DFT results

At the DFT-HSE06 level, Ni(Au) (8-fold site) in monoclinic Sr3Au9Ag2 in #12 (1 out of 18) shows a ΔE_sub of 0.87 eV.

According to DFT-r2SCAN, the (100) surface of Ba4Sr4Ca5 in I4/m (7.4 Å film) has a work function of 2.32 eV.

At the DFT-PBEsol level, Br(I) (site 2 of 2) in a sheet of Bi2STeI2 (1 out of 12) (remark: doubtful) shows a VBM depth below vacuum of 6.07 eV.

According to DFT-PBEsol, the (110) surface plane of cubic tin ditelluride (SnTe2) in #205 (film 5.3 angstroms in thickness) has a calculated band-gap energy of 0.87 eV.